First-principles data

According to ωB97M-V//r²SCAN+rVV10, the reaction OH* + APTES → C9H22NO3Si* + H2O (APTES = (3-aminopropyl)triethoxysilane) on methylated amorphous SiO2 with 2.8 Si-CH3/nm² and 1.4 OH/nm² (model of SiOCH) (1.45 nm² supercell) (remark: r2SCAN+rVV10 missed its lab check on barriers; one patch of a glass that a learned potential made; the slab may have a lower form) has an activation barrier (from the adsorbed state) of 1.80 eV and a transition-state energy (relative to the separated reactants) of 0.31 eV.
At the RPBE//r²SCAN+rVV10 level, the reaction Si-H* + ZrCl4 → Si-Cl* + ZrHCl3 (ligand's swap with surface hydrogen) on Si(100)-(2×1), with one H on each dimer atom (1.18 nm² cell) (remark: not checked against measurements) shows an activation barrier (from the adsorbed state) of 1.16 eV, a transition-state energy (relative to the separated reactants) of 1.56 eV, a reverse barrier (from the adsorbed products) of 0.12 eV and an overall barrier (largest rise from any state to a later one, desorption included) of 1.56 eV.